Calculated properties

## VNbCP in #160
DFT (PBEsol) results
volume: 12.3 Å³/atom